Simulation summary

HSE06 predicts that tetragonal Bi2Mg2RbCs (P4mm) has a calculated largest gap near E_F of 0.934 eV and a calculated energy gap between occupied and unoccupied states of 0.934 eV. HSE06 predicts that a Ta atom occupying a Bi lattice site in tetradymite-type Bi2Se2Te (1 in every 14 substituted) (remark: doubtful: it includes the strain energy of another functional's geometry) has a substitution energy of 0.4 eV. HSE06 gives tetragonal SnSi3 (P-4m2) a calculated largest gap near E_F of 0.626 eV and a calculated energy gap between occupied and unoccupied states of 0.626 eV. LDA gives a neutral Ti monovacancy in cubic TaTiSr2O6 (Fm-3m) (40-atom supercell) a density of electronic states g(E) within roughly 0.4 eV on either side of the Fermi level of 0.004 states/eV per atom. HSE06 gives tetragonal ZnRu2Cr (P4/mmm) a density of electronic states g(E) within roughly 0.2 eV on either side of the Fermi level of 0.354 states/eV per atom and an average electron speed at the Fermi level of 6.046 10⁵ m/s. SevenNet-l3i5 (machine-learned potential) predicts that Ta2SnO6 (C2/m) has a formation energy per atom of -2.5 eV atom⁻¹. PBEsol gives rhombohedral NiCaO3 (R-3c) a bulk modulus K of 178 GPa. PBEsol predicts that rhombohedral Al4InAs4Sb (R3m) has an atomic volume of 25 Å^3/atom. r2SCAN predicts that a Ta atom occupying a Ca lattice site in tetragonal Al4IrCaSi2 (P4/mmm) (1 in every 4 substituted) has a density of electronic states g(E) within roughly 0.4 eV on either side of the Fermi level of 0.317 states/eV per atom. PBEsol gives the (110) face of cubic barium fluorosilicate (BaSiF6) (Fm-3m) (t_film = 15.1 Å) a CBM depth below vacuum of 2.1 eV. HSEsol gives the (100) surface of SrMg2AuGa (I4mm) (4.4 Å film) a calculated band-gap energy of 0.0 eV. PBEsol predicts that Fe12ZnInGe2 (I4/mmm) has a density of electronic states g(E) within roughly 0.4 eV on either side of the Fermi level of 0.595 states/eV per atom, a spin polarisation near the Fermi level of -43.23 %, a largest on-site spin moment of 2.439 Bohr magnetons and a mixing energy relative to Fe6ZnGe and Fe6InGe in the P4/mmm structure of 4.073 meV per atom. PBEsol+U gives the (110) surface of Ca2V2O7 (C2/m) (5.6 Å film) (remark: doubtful: it includes the strain energy of another functional's geometry) an E_surf of 0.7 J m⁻². TM gives a Rh atom occupying a Ti lattice site in ramsdellite titanium dioxide (Pnma) (1 in every 8 substituted) a calculated largest gap near E_F of 1.359 eV and a calculated energy gap between occupied and unoccupied states of 0.277 eV. Experimentally, undoped TiO2 (phase not stated) has a band gap of 3.0 eV (298 K). HSE06 gives a tetragonal RuLa5Te4(001) slab (I4/m) (t_film = 12.8 Å) a work function Φ of 3.2 eV. HSE06 gives a monoclinic Sn2Ni3Sb2(010) slab (Cm) (t_film = 8.1 Å) a density of electronic states g(E) within roughly 0.2 eV on either side of the Fermi level of 0.385 states/eV per atom.